{"compound": "AgCdY2", "space_group": "P4/mmm", "system": "in the MgY2Ag lattice", "method": "r²SCAN", "density of states within about 0.2 eV of the Fermi level [states/eV per atom]": 0.743, "mean Fermi velocity [10⁵ m/s]": 3.845}
{"compound": "LaCoP", "space_group": "I41md", "system": "-1.6% biaxial strain in the (001) plane", "method": "HSE06", "density of states within about 0.2 eV of the Fermi level [states/eV per atom]": 0.462, "energy relative to the unstrained cell [meV/atom]": 6.425, "mean in-plane stress, positive in tension [GPa]": -2.916}
{"compound": "ReNi2", "space_group": "Cmcm", "method": "mBEEF", "density of states within about 0.2 eV of the Fermi level [states/eV per atom]": 0.675}
{"compound": "La3SiZn2", "space_group": "P4/mmm", "method": "r²SCAN", "density of states within about 0.2 eV of the Fermi level [states/eV per atom]": 1.014, "Drude plasma energy (mean over directions) [eV]": 3.659, "Drude plasma energy (in the basal plane) [eV]": 4.080, "Drude plasma energy (along c) [eV]": 2.622, "resistivity times mean free path, ρλ (mean over directions) [10⁻¹⁶ Ω m²]": 13.98, "resistivity times mean free path, ρλ (in the basal plane) [10⁻¹⁶ Ω m²]": 10.98}
{"compound": "anti-CdCl2-type diyttrium carbide", "system": "-1.6% biaxial strain parallel to (0001)", "method": "r²SCAN+D3(BJ)-ATM", "density of states within about 0.2 eV of the Fermi level [states/eV per atom]": 0.760, "mean Fermi velocity [10⁵ m/s]": 2.474, "energy relative to the unstrained cell [meV/atom]": 7.347, "mean in-plane stress, positive in tension [GPa]": -3.264}
{"compound": "Y2Au2Al", "space_group": "Cmmm", "method": "rev-vdW-DF2", "density of states within about 0.2 eV of the Fermi level [states/eV per atom]": 0.640}
{"compound": "AlPdRhZn", "space_group": "P4mm", "system": "at 12 gigapascals", "method": "PBEsol", "density of states within about 0.2 eV of the Fermi level [states/eV per atom]": 0.277, "mean Fermi velocity [10⁵ m/s]": 6.305}
{"compound": "Hf2SSe2Te", "space_group": "P3m1", "system": "on the lattice of Ge2SSe2Te", "method": "HSE06", "density of states within about 0.2 eV of the Fermi level [states/eV per atom]": 0.178}